{"formula": "Na2GeTeO6", "sg": "R-3, rhombohedral", "xc": "DFT (PBEsol)", "remark": "doubtful", "static εr": 21.1}
{"formula": "Zr3IrCuNiAl3", "sg": "P-6, hexagonal", "xc": "r2SCAN meta-GGA", "volume [Å³/atom]": 16.6}
{"formula": "InGa4AlSb6", "sg": "P3m1", "case": "-4.5% uniaxial strain along [11-20], other dimensions held", "xc": "SOGGA", "remark": "without LO-TO splitting", "maximum zone-center phonon frequency (no LO-TO splitting) [cm⁻¹]": 337}
{"formula": "Sc3InY2N6", "sg": "P3m1, trigonal", "xc": "PET-OMAD-S (machine-learned potential)", "c44 [GPa]": 108.4, "polycrystalline Poisson's ratio ν (Hill average)": 0.230, "speed of sound (longitudinal, polycrystalline) [km/s]": 7.766, "polycrystalline shear wave velocity [km/s]": 4.598, "θD^el [K]": 655.0}
{"formula": "CsTlTeSe4", "sg": "Cm", "xc": "r2SCAN meta-GGA", "remark": "doubtful", "static εr": 24.3}
{"formula": "Rb3AgI4", "sg": "Cmmm, orthorhombic", "xc": "PET-OMat-S (machine-learned potential)", "shear modulus (VRH average) [GPa]": 3.25, "VRH Young's modulus [GPa]": 8.19, "polycrystalline Poisson's ratio ν (Hill average)": 0.260, "speed of sound (longitudinal, polycrystalline) [km/s]": 1.665, "polycrystalline shear wave velocity [km/s]": 0.948, "θD^el [K]": 85.12}
{"formula": "LiGaSeS", "sg": "I212121", "case": "+1.5% biaxial strain in the (001) plane, other dimensions held", "xc": "r2SCAN meta-GGA", "nearest-neighbor distance averaged over all atoms [Å]": 2.380, "maximum first-shell bond length around sulfur [Å]": 2.494}
{"formula": "VNiSi", "sg": "P63/mmc", "xc": "DFT (PBEsol)", "⟨ρλ⟩ (orientational average) [10⁻¹⁶ Ω m²]": 12.16, "ρ0λ within the basal plane [10⁻¹⁶ Ω m²]": 12.48, "ρ × λ parallel to the c axis [10⁻¹⁶ Ω m²]": 11.55, "polycrystalline Poisson's ratio ν (Hill average)": 0.308, "speed of sound (longitudinal, polycrystalline) [km/s]": 7.313, "polycrystalline shear wave velocity [km/s]": 3.851}
{"formula": "ScAsO3", "sg": "R3m, rhombohedral", "xc": "HSE06 hybrid DFT", "conduction-band effective mass [m₀]": 0.95}
{"formula": "YCoRuP2", "sg": "F222, orthorhombic", "xc": "HSE06 hybrid DFT", "calculated E_gap [eV]": 0.00}
{"formula": "LaTiPt2Ga", "sg": "I-4m2", "xc": "r²SCAN+SOC", "volume [Å³/atom]": 19.9}
{"formula": "beta-beryllium oxide", "case": "biaxial ε∥ = +2.4%, (001) plane", "xc": "DD-PBE0", "calculated E_gap [eV]": 10.31, "expt.": "unstrained BeO (P63mc): band gap = 10.4 eV"}
{"formula": "ordered Zr0.25Ti0.75Te2", "sg": "R-3m, rhombohedral", "case": "under uniaxial strain of -0.5% in the [1-100] direction", "xc": "r²SCAN+D3(BJ)", "remark": "doubtful", "DOS within ~0.4 eV of EF [states/eV per atom]": 0.388}
{"formula": "ZrSi5N8", "sg": "R-3m, rhombohedral", "xc": "PET-MAD-S 1.6+D3(BJ) (machine-learned potential)", "remark": "without LO-TO splitting", "maximum zone-center phonon frequency (no LO-TO splitting) [cm⁻¹]": 956}
{"formula": "indium antimonide", "case": "under uniaxial strain of +3.6% in the [110] direction", "xc": "r2SCAN meta-GGA", "remark": "doubtful: the gap is so narrow that the bands may be crossed or inverted", "calculated smallest valence-to-conduction band gap at the same k-point [eV]": 0.086, "expt.": "unstrained InSb (sphalerite, F-43m): band gap = 0.18 eV (at Γ)"}
{"formula": "FeSi-type cobalt monosilicide", "case": "under uniaxial strain of -1.5% in the [111] direction", "xc": "WC", "volume [Å³/atom]": 10.6}